DFT results

GGA-PBEsol run on Al7As2P4Sb (space group R3m), neutral P vacancy (site 3 of 4), 56 atoms per supercell finished: calculated gap between filled and empty levels = 0.000 eV
GGA-PBEsol run on HgZn3Se3Te (space group P3m1) finished: calculated gap between filled and empty levels = 0.000 eV
GW (G0W0@HSE06) run on Rb3ZnH5 (space group I4/mcm), Sb substituting for Zn, 1 in 4 finished: calculated gap between filled and empty levels = 2.639 eV
DD-RSH-CAM run on AlO5ScTi (space group Cmc2_1), F at the O position (site 4 of 5), 1 in every 30 substituted finished: calculated gap between filled and empty levels = 4.479 eV, net spin moment of the cell = 1 μB, largest spin moment on one atom = 0.901 μB